Computed values

- NiMn₆Pd (space group Pmm2, #25): PBEsol (remark: doubtful) volume 11.0 Å³ per atom
- CsH2N (space group P1), neutral Cs vacancy, 52-atom cell: r2SCAN mean outward shift of the defect site's first shell of neighbours -0.093 Å, largest shift of a host atom 1.078 Å
- Au₅In (110) (space group P2/m, #10), film 11.4 angstroms in thickness: SevenNet-0 (machine-learned potential) (remark: doubtful: the cells may differ in a second way, such as a distortion that only some of them made, so their differences needn't come from the stated change) surface energy 0.52 J/m²
- TiSi₄C₅ (space group Cm, #8): HSE06 calculated widest gap near the Fermi level 2.252 eV, calculated gap between filled and empty levels 2.252 eV